loss of the CH3C(CH)C(CH2)CH3 ligand from Ru(CH3C(CH)C(CH2)CH3)* to the Ru(10-15) surface, leaving Ru* by harmonic transition-state theory on rev-vdW-DF2 (remark: this method missed its lab check on barriers; no saddle was found on the path) => log10 of the forward rate constant in s⁻¹ (200 °C) 6.8, log10 of the forward rate constant in s⁻¹ (300 °C) 8.1, log10 of the forward rate constant in s⁻¹ (400 °C) 9.0, log10 of the backward rate constant in s⁻¹ (300 °C, per site at unit coverages) 8.2
reaction CoH(tmeda)Cl* → Co(tmeda)Cl* + H* on Al/Co-terminated CoAl(110), tmeda: tetramethylethylenediamine by RPBE//rev-vdW-DF2 (remark: the program warned about an electronic state) => activation barrier from the adsorbed reactant 0.32 eV
one F atom replacing one O atom in amorphous In-Zn oxide (In:Zn atomic ratio 1:3) by r²SCAN (remark: a learned potential made the glass; not checked against measurements; some sites trap no further electrons; some of its traps are shallow in r2SCAN, and may ionise in a larger cell) => standard deviation over sites of the transition level (+1/-1) 0.49 eV
Cu vacancy on Al-terminated C2/m CuAl(11-1), surface atoms displaced to the most stable 1×1 structure found, β = 125° setting by RPBE + transition-state theory with r2SCAN vibrations (remark: the same calculation in r2SCAN missed its lab check on pure metals' adatoms; its lowest form is Al vacancy plus Al on Cu's site; a lower path may exist; this form of the face wouldn't be stable in equilibrium) => log10 of the defect's own diffusion coefficient in cm²/s at 300 °C (across [1-10]) -16.3
loss of OH from ZnCl(OH) to give ZnCl in the gas phase by CCSD(T)//ωB97X-D3(BJ) (remark: not checked against measurements) => bond dissociation energy at 0 K 4.29 eV
monoclinic Ga2O3, point defect Rh(Ga), ground-state structure at each charge state q by DD-r2SCAN (remark: not checked against measurements) => transition level above valence band (+1/0) 2.11 eV, pressure coefficient of the transition level's height above the valence band (+1/0) 6 meV/GPa, pressure coefficient of the transition level's depth below the conduction band (+1/0) 39 meV/GPa
B-substituted (112)[1-10] STGB (Si site) of C11b MoSi2, 1.22 solute atoms/nm² by r²SCAN (remark: not checked against measurements) => segregation energy from the same sort of site in bulk MoSi2 (negative if bound) (most stable site) -1.34 eV
an isolated pair of neutral Ne and Sn atoms, lowest electronic state found, relative to the separate atoms by scalar-relativistic MP2 (remark: not checked against measurements) => interaction energy (1.8 Å apart) 2.741 eV, interaction energy (2 Å apart) 1.284 eV, interaction energy (2.2 Å apart) 0.602 eV, interaction energy (2.4 Å apart) 0.272 eV, interaction energy (2.6 Å apart) 0.113 eV, interaction energy (2.8 Å apart) 0.038 eV
underdense amorphous InGaZnO4 of density 4.75 g/cm³, O atom (bonded to 1 In and 2 Ga; 2.78 Å from the defect) at an O vacancy holding one H (charge +1; as H on metal; the missing O was bonded to 1 Ga and 3 Zn; nearest metals Ga at 1.7 Å, Zn at 2.0 Å, Zn at 2.3 Å, Zn at 2.6 Å and Ga at 3.8 Å) by r²SCAN (remark: not checked against measurements; a learned potential made the glass; without the cell's charged background, about 0.2 eV higher per unit of positive charge; with the core hole its sign may differ) => initial-state O 1s binding-energy shift (relative to its element's mean in the defect-free film) 0.45 eV, initial-state O 1s binding-energy shift (relative to the same atom without the defect) 0.12 eV
loss of I⁺ from gas-phase MoOClI⁺ leaving neutral MoOCl by ωB97M-V//ωB97X-D3(BJ) (remark: not checked against measurements; includes a large, rough spin-orbit shift) => dissociation energy at 0 K 4.23 eV
In-Ga-Zn oxide (amorphous, 2:1:3 metal atomic ratio), O atom (bonded to 2 In and 2 Zn; to 1 In and 3 Zn without the defect; 3.40 Å from the defect) at interstitial H (charge -1; as H on metal; nearest metals Zn at 1.6 Å, Zn at 1.9 Å, Zn at 2.1 Å, Zn at 2.3 Å and Zn at 3.0 Å) by LAK on r2SCAN geometries (remark: such values missed their lab check; a learned potential made the glass; usually not the lowest form at this charge) => quadrupole coupling C_Q of ¹⁷O 1.81 MHz
clean Mo(110) single-crystal surface, ordered monolayer of the phosphonic acid C12H11O3P (R-PO(OH)2 → RPO3H* + ½ H2, R = biphenyl-4-yl), areal density 4.09 nm⁻², 2-molecule supercell by optB88-vdW on rev-vdW-DF2 geometries (remark: not checked against measurements; noisy by about 0.05 eV) => work function of the uncoated surface 4.85 eV